Computed values

DFT-PBEsol gives the band of the wag of H bonded to two Si (mixed with the rock of SiH2 bonded to Ge and Si; wag of SiH2 bonded to Si; one mode per cell) at the reacting site after the step Si2H6(g) → Si2H5* + H* (at the two atoms of one dimer (bare Si and bare Ge)) on clean 2×1-reconstructed Si(001) surface (2.4 nm² cell) (remark: not checked against measurements; the product may have lower forms) a per-cell infrared absorption intensity for light polarized normal to the surface of 1.5 km/mol. B2GP-PLYP-D3(BJ)//ωB97X-D3(BJ) predicts that the gas-phase dissociation Ti(OEt)2 → Ti(OEt) + OEt (remark: not checked against measurements; a ground state's spin is unsure; a structure keeps a stray imaginary mode) has a ΔE<sub>diss</sub>(0 K) of 5.11 eV. r²SCAN+rVV10 predicts that an isolated Mo adatom on Ta(110) with 25% In in the top layer (remark: not checked against measurements; the added element's arrangement is assumed) has an E<sub>d</sub> (hopping, easiest direction) of 1.381 eV and an exchange diffusion barrier with a surface atom of 0.925 eV. r²SCAN+rVV10//rev-vdW-DF2 gives surface decomposition of SiHCH2CHCH2* to SiCH2CHCH2* + H* on the Si termination of CoSi2(111) (remark: the same calculation in rev-vdW-DF2 missed its lab check) an E<sub>a</sub> from the adsorbed reactant of 1.01 eV. non-spin-polarized r²SCAN+rVV10//rev-vdW-DF2 in VASP predicts that CH<sub>3</sub>C(CH<sub>2</sub>)CH<sub>2</sub>* → TMM* + H* on the Cu(111) surface (tmm: trimethylenemethane) (remark: the same calculation in rev-vdW-DF2 missed its lab check; these minima needn't be the lowest) has a forward energy barrier measured from the nearest reactant-side minimum along the reaction path of 0.957 eV and a reverse activation barrier from the local minimum immediately after the transition state of 0.491 eV. r²SCAN+SOC gives B2 AuCd (Pm-3m) (remark: not checked against measurements; the lattice has imaginary phonons at 295 K in one or more functionals) an A<sub>FS</sub> (sum of spin-up and spin-down) of 32.5 Å⁻², an average carrier speed at the Fermi level of 15.5 ×10⁵ m/s and a Fermi-level DOS per atom of 0.247 states/(eV atom). r²SCAN+rVV10 predicts that one Cu atom on free-standing monolayer 1H-MoSe2 with one Se vacancy in the upper face (where it lands from above, in a periodic sheet of 80 atoms) has a HOMO energy relative to the vacuum level on the atom's side of -4.87 eV and a lowest unoccupied eigenvalue aligned to the electrostatic vacuum potential on the atom's side of -4.51 eV. DFT-r2SCAN predicts that a Ga atom (bonded to 5 O; 3.07 Å from the defect) at interstitial H (charge -1; as H on metal; nearest metals Ga at 1.5 Å, Ga at 1.9 Å, Ga at 3.1 Å, Ga at 3.6 Å and In at 3.8 Å) in amorphous In-Ga-Zn oxide (In:Ga:Zn = 2:3:1) (remark: such values missed their lab check; a learned potential made the glass; usually not the lowest form at this charge; includes a lasting rearrangement of the glass) has a C_Q(⁷¹Ga) of 20.0 MHz and a quadrupolar asymmetry of 0.74. harmonic transition-state theory on rev-vdW-DF2 predicts that the step in which adsorbed CCHCH<sub>2</sub>CHCCH<sub>2</sub>CH<sub>2</sub>CO and adsorbed O react to give adsorbed CCHCH<sub>2</sub>CHCCHCH<sub>2</sub>CO and adsorbed OH on Ir(111) (remark: this method missed its lab check on barriers) has a base-10 logarithm of the per-site forward rate constant in s⁻¹ at 200 °C and unit coverages of 0.6, a base-10 logarithm of the per-site forward rate constant in s⁻¹ at 300 °C and unit coverages of 2.8, a base-10 logarithm of the per-site forward rate constant in s⁻¹ at 400 °C and unit coverages of 4.3 and a base-10 logarithm of the per-site reverse rate constant in s⁻¹ at 300 °C and unit coverages of 4.1. transition-state theory on optB88-vdW//r²SCAN+rVV10 gives the reaction Hf(NMe2)4 → Hf(NMe2)3* + NMe2* (Hf(NMe2)4 = tetrakis(dimethylamido)hafnium) at a full inhibitor layer of butanal (bound by butanal → C4H7O* + ½ H2; 5.9 per nm²) on bare molybdenum(110) (1.54 nm² cell, gas at 10 Pa) (remark: not checked against measurements; from a constrained structure, not a true saddle; the final products' energy is unknown; with estimated vibrations) a log10 of the net rate per site in s⁻¹ at 150 °C, ignoring competing reactions of -66.7, a log10 of the net rate per site in s⁻¹ at 250 °C, ignoring competing reactions of -55.2 and a log10 of the net rate per site in s⁻¹ at 350 °C, ignoring competing reactions of -47.3. r²SCAN+rVV10 predicts that the removal of one surface atom as Ni(g) on NiAl(110) surface carrying 26.0 adsorbed oxygen atoms per nm², with no adsorbates beforehand (0.92 nm² cell) (remark: not checked against measurements; a rebuilt layer, which a real surface needn't reach; an upper bound) has an E<sub>rem</sub>, lowest value among the sites found, any ligands sourced from the surface of 5.95 eV. PBEsol ΔSCF on r²SCAN+rVV10 geometries gives a B atom (bonded to 3 C, and to O of the surface) of intact adsorbed BMe3 on Ru(0001) with a quarter monolayer of atomic oxygen adsorbed at hcp hollows in a (2×2) arrangement (coverage 0.99 per nm²) (remark: not checked against measurements) a core-level B 1s binding-energy shift (relative to B bonded to 3 C in gaseous BMe3, after adding the adsorbate-free surface's work function) of -2.50 eV.